Calculated properties

PtIn2 in Fm-3m, compare: mixture by PBEsol against the same mixture relaxed again -> PBEsol energy relative to the mixture of competing phases -22 meV/atom
orthorhombic W2C, compare: mixture by PBEsol against the same mixture relaxed again -> PBEsol energy relative to the mixture of competing phases 66 meV/atom